* HfTaIr2 (Pm, No. 6): DFT-r2SCAN mean distance from the Hf site to its 9 nearest neighbours 2.828 Å